Relaxed structures from a DFT study of an O vacancy near the interface of SiO2 on the polar faces of Al0.25Ga0.75N

They can include metastable forms and reference structures, such as a clean host or a free molecule. Learned potentials proposed many of the starting structures, and made any amorphous part.

A reaction's end (Al20Ga59H8N75O73Si33), relaxed in HSE06:
268
Lattice="11.4786 0 0 -0.4415 11.4701 0 0.8757 -0.6175 24.9292" pbc="T T T"
N 8.476 7.194 0.503
N 2.279 8.849 0.457
N 4.599 11.067 0.59
N 9.375 4.168 0.688
N 6.217 4.904 0.747
N 3.273 5.728 0.718
N 0.138 6.456 0.706
N 5.406 7.938 0.689
N 10.731 9.572 0.85
N 7.757 10.326 0.846
N 1.855 0.424 0.878
N 10.345 1.147 0.938
N 7.194 1.913 0.871
N 1.007 3.404 0.853
N 4.103 2.705 0.959
Ga 10.271 7.722 1.237
Ga 4.072 9.304 1.215
Ga 6.766 0.093 1.347
Ga 3.72 0.855 1.313
Ga 11.127 4.709 1.336
Ga 8.003 5.419 1.252
Ga 1.897 7.04 1.265
Ga 7.194 8.52 1.31
Al 1.026 10.074 1.284
Ga 8.98 2.404 1.403
Ga 2.759 3.987 1.424
Al 4.994 6.182 1.377
Al 9.46 10.864 1.431
Al 0.566 1.666 1.461
Ga 5.879 3.181 1.498
N 7.994 5.458 3.238
N 10.238 7.728 3.213
N 4.069 9.234 3.215
N 1.065 9.991 3.202
N 6.732 0.1 3.295
N 3.688 0.865 3.286
N 0.59 1.656 3.324
N 8.93 2.418 3.344
N 11.131 4.702 3.281
N 4.968 6.228 3.278
N 1.937 7.022 3.252
N 7.118 8.493 3.255
N 9.404 10.803 3.304
N 5.869 3.217 3.408
N 2.77 4.011 3.357
Ga 1.912 0.336 3.871
Ga 10.28 1.137 3.907
Ga 4.082 2.668 3.939
Ga 0.994 3.453 3.939
Ga 9.352 4.222 3.915
Al 6.278 4.984 3.919
Al 3.223 5.759 3.91
Ga 0.13 6.49 3.868
Ga 8.471 7.229 3.882
Al 5.381 7.997 3.863
Al 2.347 8.766 3.876
Ga 10.742 9.51 3.851
Ga 7.614 10.284 3.901
Ga 4.533 11.027 3.91
Ga 7.164 1.884 3.962
N 1.883 0.343 5.819
N 10.257 1.126 5.839
N 6.271 4.977 5.815
N 3.183 5.763 5.814
N 0.143 6.46 5.842
N 8.466 7.249 5.83
N 5.359 8.034 5.775
N 2.356 8.744 5.804
N 10.718 9.518 5.801
N 7.13 1.85 5.897
N 4.061 2.66 5.876
N 0.95 3.46 5.869
N 9.392 4.227 5.86
N 7.559 10.318 5.854
N 4.54 11.014 5.872
Ga 0.554 1.638 6.431
Ga 8.921 2.412 6.434
Al 11.133 4.706 6.441
Al 1.882 6.992 6.422
Ga 10.246 7.737 6.426
Al 4.089 9.264 6.449
Ga 1.004 10.027 6.433
Ga 9.364 10.795 6.406
Al 6.701 0.097 6.47
Ga 3.651 0.854 6.462
Ga 5.834 3.194 6.497
Ga 2.736 3.965 6.461
Ga 8.024 5.468 6.503
Ga 4.96 6.254 6.499
Ga 7.122 8.513 6.476
N 8.906 2.4 8.35
N 11.124 4.678 8.326
N 1.881 6.976 8.334
N 9.344 10.783 8.338
N 6.676 0.117 8.362
N 3.601 0.896 8.407
N 0.564 1.598 8.367
N 2.76 3.925 8.403
N 10.202 7.748 8.365
N 7.076 8.482 8.437
N 4.115 9.242 8.368
N 0.991 10.073 8.41
N 5.79 3.23 8.456
N 7.971 5.441 8.453
N 5.003 6.25 8.49
Al 1.872 0.385 8.948
Ga 10.229 1.113 8.919
Ga 0.064 6.472 8.924
Ga 2.339 8.763 8.935
Ga 7.143 1.911 9.01
Al 4.047 2.665 8.985
Ga 0.974 3.401 9.008
Ga 9.353 4.172 9.004
Ga 3.224 5.694 9.043
Ga 10.652 9.522 8.97
Ga 7.563 10.292 8.968
Ga 4.478 11.062 9.044
Al 6.26 4.956 9.137
Ga 8.444 7.231 9.085
Al 5.369 8.011 9.138
N 1.828 0.375 10.843
N 10.201 1.117 10.827
N 4.003 2.675 10.838
N 11.578 6.503 10.842
N 7.202 1.916 10.948
N 9.376 4.108 10.918
N 2.29 8.732 10.94
N 7.576 10.303 10.885
N 0.93 3.309 10.953
N 3.149 5.745 11.03
N 8.468 7.228 11.025
N 10.649 9.55 10.959
N 4.423 11.049 11.014
N 6.263 4.94 11.096
N 5.307 8.072 11.099
Al 1.812 6.969 11.215
Ga 0.962 10.057 11.218
Al 0.443 1.539 11.444
Ga 9.308 10.835 11.447
Ga 6.681 0.139 11.52
Al 8.953 2.373 11.534
Ga 11.143 4.678 11.49
Ga 3.593 0.945 11.563
Ga 5.772 3.092 11.572
Ga 2.687 3.896 11.651
Ga 8.112 5.405 11.681
Ga 10.247 7.728 11.709
Ga 7.159 8.541 11.653
Al 3.965 9.332 11.727
Ga 4.935 6.237 11.807
O 11.681 0.908 13.087
O 5.312 2.166 13.108
O 9.321 2.137 13.218
H 2.701 3.873 13.183
O 11.403 5.146 13.217
H 10.501 7.883 13.217
O 6.85 -0.134 13.278
O 2.816 0.977 13.382
O 8.727 5.268 13.386
O 7.531 8.904 13.408
O 3.348 9.52 13.352
H 1.831 0.869 13.465
O 5.01 6.172 13.642
O 9.009 11.059 13.764
Si 10.274 1.063 13.927
H 3.1 1.677 14.016
Si 7.429 10.375 14.038
Si 10.125 5.223 14.181
Si 5.354 2.298 14.704
O 6.508 3.393 15.012
Si 3.475 9.393 14.975
O 3.822 2.759 15.114
Si 4.372 6.367 15.11
O 10.267 3.975 15.202
O 10.189 6.513 15.188
O 3.128 5.304 15.267
O 3.768 7.839 15.275
O 10.758 1.454 15.418
O 5.54 0.926 15.518
O 6.772 10.348 15.53
O 1.292 3.257 15.647
Si 2.806 3.822 15.822
Si 5.204 10.797 15.832
O 2.081 9.627 15.856
Si 11.204 2.936 15.969
O 7.956 5.461 16.053
Si 7.321 3.963 16.278
O 5.379 6.259 16.404
Si 9.109 6.603 16.368
O 8.771 8.196 16.569
O 11.056 9.615 16.626
O 8.373 2.864 16.806
Si 1.119 9.422 17.155
O 3.131 3.829 17.381
Si 9.618 9.348 17.35
O 4.861 10.563 17.399
O 6.23 4.083 17.474
O 10.846 2.986 17.558
O 8.715 10.68 17.6
Si 5.824 5.607 17.832
O 9.68 6.155 17.816
O 1.224 7.982 17.949
Si 9.318 2.866 18.13
O 1.484 10.588 18.244
O 7.135 6.19 18.633
Si 3.251 4.625 18.765
O 4.558 5.586 18.821
Si 5.453 -0.428 18.93
Si 8.581 -0.023 18.935
O 9.13 1.49 18.928
O 10.037 8.892 18.851
O 1.966 5.581 18.951
Si 8.663 5.7 18.994
O 6.998 -0.028 19.092
O 8.858 4.088 19.102
O 4.579 0.922 19.169
Si 1.529 7.099 19.296
Si 1.734 -0.362 19.772
O 3.422 3.431 19.817
O 4.561 9.782 19.868
O 2.16 1.179 19.991
O 2.771 7.815 20.037
Si 3.635 1.864 20.103
Si 10.049 9.81 20.19
O 8.695 10.668 20.245
O 11.239 10.893 20.206
O 11.753 6.901 20.335
O 9.117 6.414 20.358
Si 3.361 9.137 20.749
O 2.192 10.25 20.799
Si 10.356 7.115 21.118
O 10.173 8.705 21.34
O 4.352 1.928 21.542
O 5.807 -0.22 22.108
O 3.672 8.715 22.295
Si 5.248 1.178 22.626
O 10.201 6.494 22.646
O 5.355 4.219 23.226
O 1.578 7.319 23.244
O 6.177 8.644 23.168
O 11.491 4.263 23.302
O 2.756 4.724 23.342
O 10.184 1.927 23.39
O 6.428 1.962 23.416
O 8.779 4.122 23.381
O 7.424 6.276 23.401
O 1.539 0.892 23.52
O 4.69 6.627 23.546
Ga 6.014 10.377 23.534
O 8.196 -0.55 23.586
O 8.752 8.347 23.554
Si 2.697 8.401 23.568
O 10.328 10.365 23.649
O 4.121 0.646 23.747
Ga 7.016 3.742 23.73
Ga 1.187 5.582 23.68
Si 8.981 6.767 23.688
O 1.98 9.873 23.692
Si 10.201 3.471 23.8
Si 4.204 5.096 23.844
Si 6.163 7.243 23.841
Ga 11.27 0.609 23.885
Si 2.703 -0.048 24.049
Si 8.855 9.867 24.009
H 8.027 1.268 24.777
H 1.908 2.764 24.759
H 11.554 9.054 24.76
H 5.079 2.128 24.877

A reaction's end (Al20Ga59H8N75O73Si33), relaxed in HSE06:
268
Lattice="11.4786 0 0 -0.4415 11.4701 0 0.8757 -0.6175 24.9292" pbc="T T T"
N 2.282 8.859 0.43
N 8.465 7.207 0.52
N 4.603 11.08 0.607
N 9.376 4.178 0.689
N 6.213 4.907 0.735
N 3.27 5.734 0.724
N 0.134 6.466 0.708
N 5.4 7.947 0.701
N 10.742 9.586 0.844
N 1.862 0.426 0.856
N 10.35 1.153 0.938
N 7.201 1.924 0.869
N 4.114 2.712 0.946
N 1.013 3.412 0.851
N 7.764 10.336 0.855
Ga 10.274 7.736 1.239
Ga 4.068 9.314 1.217
Ga 3.723 0.867 1.315
Ga 11.131 4.718 1.336
Ga 7.998 5.424 1.251
Ga 1.898 7.056 1.256
Ga 7.19 8.534 1.325
Al 1.041 10.079 1.278
Ga 6.775 0.106 1.356
Ga 8.989 2.415 1.406
Ga 2.767 3.992 1.425
Al 4.997 6.187 1.376
Al 9.47 10.874 1.437
Al 0.575 1.672 1.452
Ga 5.886 3.192 1.498
N 8.013 5.479 3.239
N 1.955 7.045 3.249
N 10.256 7.751 3.216
N 4.087 9.255 3.221
N 1.087 10.012 3.198
N 6.756 0.12 3.304
N 3.708 0.886 3.287
N 0.613 1.674 3.317
N 8.954 2.438 3.348
N 11.151 4.721 3.282
N 4.988 6.246 3.278
N 7.137 8.515 3.267
N 9.427 10.823 3.31
N 5.89 3.236 3.41
N 2.791 4.029 3.358
Ga 1.934 0.358 3.873
Ga 10.307 1.157 3.914
Ga 4.104 2.688 3.944
Ga 1.014 3.47 3.937
Ga 9.372 4.244 3.919
Al 6.3 5.006 3.92
Al 3.243 5.783 3.905
Ga 0.15 6.513 3.867
Ga 8.493 7.25 3.889
Al 5.401 8.017 3.867
Al 2.367 8.788 3.88
Ga 10.767 9.531 3.857
Ga 7.639 10.306 3.912
Ga 4.556 11.049 3.913
Ga 7.191 1.906 3.966
N 1.925 0.379 5.822
N 10.303 1.158 5.848
N 6.307 5.012 5.815
N 3.217 5.799 5.81
N 0.176 6.493 5.842
N 8.503 7.282 5.839
N 5.397 8.063 5.779
N 2.39 8.778 5.81
N 10.76 9.551 5.806
N 7.173 1.88 5.901
N 4.099 2.691 5.883
N 0.983 3.489 5.869
N 9.425 4.258 5.865
N 7.602 10.348 5.866
N 4.582 11.044 5.878
Ga 0.6 1.669 6.449
Ga 8.965 2.442 6.444
Al 11.168 4.741 6.441
Al 1.915 7.025 6.422
Ga 10.284 7.775 6.438
Al 4.13 9.293 6.45
Ga 1.043 10.069 6.444
Ga 9.41 10.828 6.419
Al 6.746 0.128 6.478
Ga 3.692 0.882 6.469
Ga 5.881 3.229 6.489
Ga 2.769 4.003 6.451
Ga 8.06 5.503 6.513
Ga 4.996 6.287 6.504
Ga 7.159 8.544 6.488
N 11.17 4.723 8.324
N 1.922 7.017 8.332
N 9.413 10.827 8.349
N 6.737 0.155 8.374
N 3.673 0.933 8.424
N 0.638 1.64 8.391
N 8.965 2.437 8.361
N 5.854 3.277 8.445
N 2.806 3.975 8.388
N 10.255 7.802 8.381
N 4.17 9.275 8.368
N 1.051 10.139 8.422
N 8.015 5.487 8.466
N 5.051 6.294 8.499
N 7.123 8.524 8.45
Ga 10.298 1.155 8.943
Al 4.108 2.727 8.941
Ga 0.107 6.514 8.934
Ga 2.384 8.81 8.923
Al 1.949 0.437 8.989
Ga 7.198 1.956 9.014
Ga 1.023 3.458 9.013
Ga 9.403 4.217 9.008
Ga 3.27 5.739 9.042
Ga 10.724 9.575 9.003
Ga 7.638 10.33 8.978
Ga 4.55 11.078 9.042
Al 6.304 5 9.148
Ga 8.496 7.279 9.1
Al 5.419 8.054 9.16
N 10.308 1.178 10.843
N 4.077 2.771 10.782
N 1.982 0.453 10.934
N 9.427 4.165 10.917
N 0.149 6.551 10.855
N 2.344 8.774 10.892
N 7.679 10.346 10.885
N 7.257 1.965 10.959
N 0.992 3.396 10.954
N 3.2 5.799 11.029
N 8.524 7.281 11.041
N 10.754 9.617 10.985
N 4.519 11.049 11.04
N 6.294 4.981 11.123
N 5.358 8.124 11.14
Al 1.862 7.023 11.193
Ga 1.065 10.123 11.299
Ga 6.786 0.161 11.512
Ga 3.799 1.035 11.477
Al 0.559 1.629 11.49
Al 9.028 2.426 11.531
Ga 11.184 4.738 11.523
Ga 9.412 10.901 11.498
Ga 5.82 3.121 11.581
Ga 2.745 3.958 11.645
Ga 8.15 5.451 11.676
Ga 10.312 7.788 11.727
Ga 7.228 8.603 11.68
Ga 4.97 6.29 11.841
Al 3.965 9.342 11.761
O 5.121 2.011 13.023
O 11.824 1.105 13.123
O 9.381 2.219 13.214
H 2.802 3.855 13.169
H 10.548 7.937 13.238
O 7.05 -0.003 13.266
O 11.342 5.225 13.258
O 3.06 9.449 13.313
O 8.666 5.266 13.393
O 7.647 9.013 13.422
O 9.236 11.125 13.56
O 4.936 6.302 13.678
Si 10.404 1.18 13.881
Si 7.676 10.516 13.98
Si 10.052 5.268 14.213
Si 5.253 2.234 14.647
O 6.422 3.366 14.857
Si 2.837 9.246 14.924
H 5.232 9.86 14.894
O 3.785 2.74 15.109
Si 4.267 6.437 15.144
O 10.206 4.032 15.245
O 10.008 6.57 15.213
O 3.073 5.312 15.25
O 3.655 7.924 15.323
O 10.726 1.49 15.426
O 5.689 0.958 15.514
O 7.331 10.74 15.539
O 1.369 8.978 15.615
O 3.194 10.698 15.578
O 1.22 3.312 15.652
Si 2.764 3.803 15.776
Si 5.692 10.897 15.814
Si 11.146 2.975 15.989
O 7.79 5.411 15.998
Si 7.183 3.901 16.186
Si 8.895 6.562 16.371
H 2.715 10.926 16.38
O 5.241 6.326 16.46
O 8.395 8.101 16.64
O 8.244 2.839 16.785
O 10.646 9.487 16.781
Si 0.71 9.107 17.094
O 3.083 3.781 17.334
O 6.058 4.041 17.348
O 5.316 10.531 17.35
Si 9.208 9.226 17.485
O 10.731 2.979 17.566
Si 5.695 5.547 17.822
O 9.513 6.101 17.799
O 8.411 10.586 17.832
O 0.87 7.757 18
O 1.417 10.33 17.973
Si 9.196 2.834 18.11
Si 3.158 4.501 18.749
O 7.001 6.092 18.655
O 4.455 5.47 18.848
O 9.035 1.474 18.949
Si 5.048 10.955 18.887
O 4.474 0.757 18.957
O 1.846 5.415 18.963
Si 8.539 5.641 19.011
O 9.601 8.696 18.968
O 8.729 4.033 19.106
Si 8.47 -0.015 19.155
Si 1.387 6.921 19.306
O 6.9 0.012 19.446
Si 1.229 10.907 19.511
O 2.078 0.985 19.732
O 3.312 3.256 19.743
O 4.495 9.651 19.714
Si 3.547 1.679 19.94
O 2.682 7.682 19.9
O 11.173 10.666 19.901
Si 9.924 9.7 20.203
O 9.025 6.33 20.385
O 11.68 6.731 20.412
O 8.701 10.718 20.44
Si 3.294 9.003 20.605
O 2.112 10.102 20.591
Si 10.273 7.027 21.139
O 4.28 1.713 21.376
O 10.178 8.63 21.364
O 5.727 -0.317 22.13
O 3.604 8.607 22.157
Si 5.204 1.13 22.544
O 10.137 6.447 22.678
O 5.321 4.197 23.236
O 6.123 8.646 23.187
O 6.404 1.947 23.271
O 11.477 4.261 23.3
O 2.734 4.736 23.35
O 1.533 7.336 23.259
O 10.175 1.922 23.398
O 8.754 4.093 23.384
O 7.396 6.274 23.419
O 1.523 0.886 23.507
Si 2.696 8.394 23.505
O 8.184 -0.544 23.602
O 4.673 6.621 23.55
O 8.717 8.353 23.561
O 2.056 9.898 23.615
Ga 6.005 10.38 23.564
O 10.319 10.362 23.64
O 4.096 0.728 23.73
Ga 6.99 3.704 23.698
Ga 1.162 5.59 23.678
Si 8.943 6.774 23.717
Si 10.187 3.469 23.8
Ga 11.261 0.605 23.887
Si 4.186 5.094 23.853
Si 6.14 7.244 23.855
Si 2.711 -0.028 24.026
Si 8.847 9.873 24.016
H 8.051 1.269 24.775
H 1.916 2.781 24.757
H 11.56 9.061 24.754
H 5.061 2.123 24.861
